Computed values

| Crystal | Symmetry | Theory | Mean interband ε2 from 800 to 2500 nm |
|---|---|---|---|
| Mo₆NaSe₈ | R3̄, no. 148 | DFT-r2SCAN | 8.2 |
| Au₂Cu₄Pt₃ | C2/m, no. 12 | DFT-r2SCAN | 46 |
| Ti4InSiN2 | P-6m2 | DFT-r2SCAN | 38 |
| SrLa2Mn2O7 | I4/mmm | r²SCAN+U | 4.1 |